Computed values

DFT-r2SCAN run on Ba2CuO6W [I4/mmm] finished: magnetic moment per atom = 0.0 μB per atom
DFT-r2SCAN run on AgGaPd2Se4 [Pmmn] finished: magnetic moment per atom = 0.0 μB per atom